Calculated properties

## intermetallic BaAu2Bi4 [No. 136]
MACE-MPA-0 (machine-learned potential) results
E_form: -0.3 eV atom⁻¹

## intermetallic ZrMoAl6 [No. 123], niobium on the zirconium site (Nb_Zr), 1 in 4
r²SCAN-L results
energy of substitution: 0.1 eV

## A15 Mo3Si, niobium on the silicon site (Nb_Si), 25% Nb
r²SCAN+rVV10+SOC results
density of states N(E) averaged over approximately EF ± 0.4 eV: 0.524 states/eV per atom

## beta1-AlCu3
DFT-LDA results
density of states N(E) averaged over approximately EF ± 0.4 eV: 0.267 states/eV per atom

## K2CdSnS4 [I-4], (100) surface, 18.1 Å film
vdW-DF2 results
remark: doubtful: it includes the strain energy of another functional's geometry
surface energy per unit area: 0.3 J m-2

## intermetallic Ba3Pd4Zn4 [No. 217]
DFT (PBEsol) results
Poisson's ratio (Hill): 0.344
longitudinal sound velocity vl (polycrystalline): 3.647 km s⁻¹
shear sound speed (polycrystalline): 1.781 km s⁻¹
Debye temperature from elastic constants: 210.6 K

## yttrium nickel titanium germanide Y2Ni3TiGe4 [No. 21], gallium on the germanium site (Ga_Ge) (site 1 of 3), 1 in 12
r2SCAN meta-GGA results
density of states N(E) averaged over approximately EF ± 0.4 eV: 0.471 states/eV per atom

## potassium iridium sulfide KIrS2 [No. 164]
r2SCAN meta-GGA results
calculated band gap: 1.6 eV